When ScLuO$_3$ (No. 156) is calculated with PBE, the formation energy from the elements is -3.40 eV atom⁻¹. When TiMoC (No. 156) is calculated with optB88-vdW, the mean atomic volume is 12.6 Å3/atom. We ran PET-OMat-S (machine-learned potential) on NaLiClI (R3m) (at 2 GPa) and found that its mean atomic volume is 23.5 Å3/atom. We ran PBE+D3(BJ) on Mo2S2SeTe (P3m1) (-2% uniaxial strain along [0001]) (remark: without LO-TO splitting) and found that its top zone-centre optical mode is 445 cm⁻¹. We ran PBE on PbSiGe$_2$ (No. 156) (-1.6% biaxial strain in the (0001) plane) and found that its DOS near E$_F$ (about ±0.4 eV) is 0.206 states/eV per atom, its strain energy is 4.336 meV atom⁻¹ and its avg. in-plane stress (+ = tension) is -1.591 GPa. We ran PBE on In5Al3N4P4 (P3m1) (+3% biaxial strain in the (0001) plane) and found that its strain energy is 15.71 meV atom⁻¹ and its avg. in-plane stress (+ = tension) is 4.313 GPa. When TiSSe (P63mc) is calculated with PBEsol (remark: doubtful: it includes the strain energy of another functional's geometry), the E$_{rel}$ (reference: P-6m2 ordering, 0% unlike pairs) is -15.38 meV atom⁻¹. We ran LDA on Al$_5$InN$_6$ (No. 164) (+5.4% shear strain between [1-100] and [0001]) and found that its strain energy is 13.78 meV atom⁻¹ and its shear stress is 9.291 GPa. When YGa3N4 (Pm-3m) is calculated with r2SCAN, the formation energy from the elements is -0.35 eV atom⁻¹. When RbCoFeF$_6$ (No. 12) is calculated with PBE+U, the net spin moment is 0.33 Bohr magnetons per atom. We ran PBE on InGa$_3$Al$_2$N$_6$ (No. 115) (-1.5% biaxial strain in the (001) plane) and found that its computed bandgap energy is 1.38 eV. When SrAl$_2$ZrO$_6$ (No. 121) (at 5 GPa) is calculated with LDA, the effective mass of electrons is 1.24 mₑ. We ran MACE-MPA-0 (machine-learned potential) on MgCuP (No. 62) and found that its formation energy from the elements is -0.43 eV atom⁻¹. Experiment gives ZnGeO3 (ilmenite type, high-pressure phase, R-3) a = 4.957, c = 13.86 Å. When ilmenite-type ZnGeO$_3$ (No. 148) (+1% biaxial strain in the (10-10) plane) is calculated with PBE, the length of lattice vector c is 14.19 angstrom, the ρ is 5.921 g/cc, the ⟨d$_{NN}$⟩ is 1.928 angstrom, the distance from zinc to the closest atom in its first coordination shell is 2.008 angstrom, the maximum distance from Zn to its first-shell neighbors is 2.036 angstrom and the strain along the (10-10) plane normal is -0.787 %. We ran PET-OMat-S (machine-learned potential) on GeSi$_2$C$_3$ (No. 186) and found that its mean atomic volume is 11.0 Å3/atom. When Ca5CdO6 (Cm) is calculated with PBE, the effective mass of electrons is 0.43 mₑ. When MoP (No. 225) is calculated with WC, the DOS near E$_F$ (about ±0.2 eV) is 1.219 states/eV per atom, the average band velocity magnitude at E$_F$ is 3.828 10⁵ m/s and the relative energy E$_{rel}$ vs. the WC-type polymorph is 672.6 meV atom⁻¹. We ran r2SCAN on Ca$_4$SnAs (No. 107) and found that its formation energy from the elements is -0.83 eV atom⁻¹. We ran SevenNet-0 (machine-learned potential) on NiCoAl$_2$ (No. 123) and found that its mean atomic volume is 11.9 Å3/atom. We ran SCAN on ordered Ge$_{0.75}$Sn$_{0.25}$ (No. 156) and found that its computed bandgap energy is 0.00 eV. We ran PET-OMat-S+D3(BJ) (machine-learned potential) on Rb$_4$CdAsP (No. 160) (on the lattice of K4CdAsP) (remark: without LO-TO splitting) and found that its top zone-centre optical mode is 347 cm⁻¹. When ordered Sc$_{0.25}$Al$_{0.75}$N (No. 8) (-1% biaxial strain in the (100) plane) is calculated with r2SCAN, the maximum distance from N to its first-shell neighbors is 2.123 angstrom and the strain along the (100) plane normal is 0.926 %. We ran r2SCAN on MgNi4S6 (R-3) (-1% uniaxial strain along [0001]) and found that its mean atomic volume is 14.6 Å3/atom. We ran GLLB-SC on ordered Ba$_{0.5}$Sr$_{0.5}$HfO$_3$ (No. 123) (+2% uniaxial strain along [001]) and found that its effective mass of electrons is 0.57 mₑ. When CdAs$_2$O$_6$ (No. 162) (+1.5% biaxial strain in the (0001) plane, other dimensions held) is calculated with PET-MAD-S 1.6+D3(BJ) (machine-learned potential), the strain energy is 7.459 meV atom⁻¹ and the avg. in-plane stress (+ = tension) is 7.015 GPa. We ran MACE-MPA-0+D3(BJ) (machine-learned potential) on spinel MgLu$_2$S$_4$ (started as Fd-3m) and found that its formation energy from the elements is -2.02 eV atom⁻¹. We ran PET-OMat-S (machine-learned potential) on Ti$_3$C$_2$Cr (No. 194) (remark: without LO-TO splitting) and found that its top zone-centre optical mode is 701 cm⁻¹. When NbW2Mo (P4mm) is calculated with r2SCAN, the DOS near E$_F$ (about ±0.2 eV) is 0.415 states/eV per atom and the average band velocity magnitude at E$_F$ is 7.784 10⁵ m/s. We ran PBEsol on Sr$_2$BiNbO$_6$ (No. 123) (remark: doubtful: it includes the strain energy of another functional's geometry) and found that its formation energy from the elements is -2.40 eV atom⁻¹. When Na2CoFeF7 (Imma) is calculated with r2SCAN, the maximum atom-resolved spin moment is 4.260 μ_B. We ran MEAM (force field) on FeCo3 (P4/mmm) (-1% biaxial strain in the (001) plane) and found that its mean atomic volume is 11.2 Å3/atom. When CdO (Fm-3m) is measured, the optical gap is 2.1 eV (mostly optical values, may exceed electronic gap). When wurtzite CdO (No. 186) is calculated with HSEsol, the computed bandgap energy is 1.00 eV.